Simulation summary

BaAg3P [P63/mmc] was studied in r²SCAN, where its energy of formation equals -0.20 eV per atom.

trigonal Hf3V8Cr [P3m1] was studied in r²SCAN, where its volume equals 16.1 Å³ per atom.

Within r²SCAN, tetragonal Mo2MnB2 [P4/mbm] is found to have an energy of formation of -0.50 eV per atom.

alpha-lanthanum metaborate was studied in r²SCAN+rVV10, where its energy of formation equals -3.02 eV per atom.

Within r²SCAN, NiSc2Ti3N6 [C2/m] is found to have a bulk modulus of 230 GPa.

Within r²SCAN, cubic ThCo2 [P4332] is found to have a density of 10.53 g/cm³, an energy above competing phases of 126 meV/atom, a cohesive energy of 5.13 eV/atom and a states at Fermi level of 0.77 per eV per atom.

rhombohedral CuGaO3 [R-3] was studied in r²SCAN, where its density equals 6.29 g/cm³, its energy above competing phases equals 76 meV/atom and its cohesive energy equals 4.33 eV/atom.

PdHfO4 [Pca21] was studied in r²SCAN, where its volume equals 11.3 Å³ per atom.

monoclinic CuAuTa2Se5 [P2/m] was studied in r²SCAN+rVV10, where its density equals 8.18 g/cm³, its energy above competing phases equals 158 meV/atom, its cohesive energy equals 4.79 eV/atom and its states at Fermi level equals 0.36 per eV per atom.

Zr2WB2 [P4/mbm] was studied in r²SCAN, where its shear modulus equals 137.2 GPa and its Young's modulus equals 338 GPa.

Ni2FeSbO6 [R3] was studied in r²SCAN+U, where its density equals 6.20 g/cm³ and its energy above competing phases equals 21 meV/atom.

Within r²SCAN, tetragonal NaCa2Se [P4/nmm] is found to have a bulk modulus of 20 GPa.

Within r²SCAN, tetragonal Sc2SnO2 [I4/mmm] is found to have a shear modulus of 32 GPa and a Young's modulus of 84 GPa.

a trigonal Be4VO5(01-12) slab [P3m1] was studied in r²SCAN+U (remark: may be polar), where its surface energy equals 1.68 J/m².

The (001) surface of Mn4AsPo2 [I4/mmm] (no spin) was studied in r²SCAN, where its work function equals 4.02 eV.

rhombohedral Be8SiB4 [R3m] was studied in r²SCAN, where its shear modulus equals 166 GPa and its Young's modulus equals 369 GPa.

Within r²SCAN, orthorhombic HfTi2Cr3Ge3 [Amm2] is found to have an energy of formation of -0.45 eV per atom.

tetragonal Mg3O2 [I4/mmm] was studied in r²SCAN, where its net moment equals 0.00 μB per atom.

Within r²SCAN, rhombohedral Nb2FeC [R-3m] is found to have a density of 7.50 g/cm³, an energy above competing phases of 207 meV/atom, a cohesive energy of 6.52 eV/atom and a states at Fermi level of 0.42 per eV per atom.

orthorhombic MoMn2GeC [Cmcm] was studied in r²SCAN, where its bulk modulus equals 153 GPa.

Within r²SCAN, orthorhombic Y3ThSbO5 [Imm2] is found to have a density of 6.57 g/cm³, an energy above competing phases of 154 meV/atom and a cohesive energy of 6.83 eV/atom.

orthorhombic Cu3Zn2O5 [P222] was studied in r²SCAN, where its net moment equals 0.00 μB per atom.

orthorhombic TaSi [Pnma] (no spin) was studied in r²SCAN, where its energy of formation equals -0.42 eV per atom.

RbSrBr3 [Pnma] was studied in r²SCAN, where its volume equals 38.8 Å³ per atom.